According to r2SCAN, against HSE06's band edges, interstitial O (O(i)) in β-NaFeO2-type zinc germanium nitride has a donor level below the CBM of 1.89 eV, an acceptor CTL w.r.t. VBM of 2.69 eV and a distance of the deepest charge transition level from the closer band edge of 1.36 eV. According to r2SCAN+rVV10, against HSE06's band edges, In substituting for Mg (In(Mg)) in ordered MgTe0.5Se0.5 (R3m, rhombohedral) has a donor level below the CBM of 0.74 eV and a distance of the deepest charge transition level from the closer band edge of 0.74 eV. At the r2SCAN, against HSE06's band edges level, interstitial H (H(i)) in Fe3Al2Si3 (P-1, triclinic) shows a donor level below the CBM of 0.55 eV, a distance of the deepest charge transition level from the closer band edge of 0.45 eV and an E_f(H_i⁺, E_F = E_VBM) of 1.00 eV. At the a hydrogen-like model (on r2SCAN's band mass) level, interstitial Li in InAlP2 (P-4m2) (remark: a hydrogen-like estimate) shows a donor level below the CBM of 0.05 eV and a distance of the deepest charge transition level from the closer band edge of 0.05 eV. At the r2SCAN+rVV10, against HSE06's band edges level, interstitial N (N(i)) in Ag2CdSiTeSe3 (Cm, monoclinic) shows a donor level below the CBM of 1.06 eV, an acceptor CTL w.r.t. VBM of 0.60 eV and a distance of the deepest charge transition level from the closer band edge of 0.60 eV. According to r2SCAN+rVV10, against HSE06's band edges, Sn substituting for Sb (Sn(Sb)) in ordered Sb2Se2.25S0.75 (P-1, triclinic) has a donor level below the CBM of 0.95 eV, an acceptor CTL w.r.t. VBM of 0.54 eV and a distance of the deepest charge transition level from the closer band edge of 0.54 eV. According to r2SCAN, against HSE06's band edges, interstitial Zn in pseudowollastonite-type SrGeO3 (C2/c) has a donor level below the CBM of 1.38 eV and a distance of the deepest charge transition level from the closer band edge of 1.38 eV. At the r2SCAN, against HSE06's band edges level, interstitial H (H(i)) in chalcopyrite BeSiP2 shows a donor level below the CBM of 0.52 eV, an acceptor CTL w.r.t. VBM of 1.35 eV, a distance of the deepest charge transition level from the closer band edge of 0.52 eV and a defect formation energy of the +1 hydrogen interstitial at the valence band edge with respect to gaseous H2 of 0.93 eV. According to r2SCAN, against HSE06's band edges, Fe substituting for Si (Fe(Si)) in K4BaTa6Si4O26 (Amm2, orthorhombic) has a donor level below the CBM of 3.15 eV, an acceptor CTL w.r.t. VBM of 1.50 eV and a distance of the deepest charge transition level from the closer band edge of 1.50 eV. At the a hydrogen-like model (on r2SCAN+rVV10's band mass) level, the As self-interstitial (As(i)) in Bi4As2S3 (P-3m1, trigonal) (remark: a hydrogen-like estimate) shows a donor level below the CBM of 0.00 eV and a distance of the deepest charge transition level from the closer band edge of 0.01 eV. At the r2SCAN+rVV10, against HSE06's band edges level, Pt substituting for In (Pt(In)) in ZnIn4P4S (R3m, rhombohedral) shows a donor level below the CBM of 1.27 eV, an acceptor CTL w.r.t. VBM of 0.57 eV and a distance of the deepest charge transition level from the closer band edge of 0.57 eV. At the r2SCAN+rVV10, against HSE06's band edges level, interstitial C (C(i)) in hafnium diselenide (HfSe2) (P-3m1, trigonal) shows a donor level below the CBM of 1.10 eV and a distance of the deepest charge transition level from the closer band edge of 0.06 eV. At the r2SCAN, against HSE06's band edges level, Cr substituting for Si (Cr(Si)) in 6H-silicon carbide shows a donor level below the CBM of 2.39 eV, an acceptor CTL w.r.t. VBM of 2.65 eV and a distance of the deepest charge transition level from the closer band edge of 0.53 eV. At the r2SCAN, against HSE06's band edges level, interstitial Na in MgAl2GeN4 (I-42m) shows a donor level below the CBM of 0.50 eV, an acceptor CTL w.r.t. VBM of 4.21 eV and a distance of the deepest charge transition level from the closer band edge of 0.50 eV. According to r2SCAN+rVV10, against HSE06's band edges, Sb substituting for Te (Sb(Te)) in Cd2Zn2TeSe3 (C2, monoclinic) has a donor level below the CBM of 1.59 eV, an acceptor CTL w.r.t. VBM of 0.66 eV, a distance of the deepest charge transition level from the closer band edge of 0.66 eV, a peak emission energy E_em of the defect of 0.90 eV and a classical energy barrier to non-radiative capture at the defect of 0.92 eV. At the r2SCAN, against HSE06's band edges level, interstitial Cu in chalcopyrite ZnSiAs2 (I-42d) shows a donor level below the CBM of 0.28 eV, a distance of the deepest charge transition level from the closer band edge of 0.28 eV and an acceptor CTL w.r.t. VBM of 1.59 eV.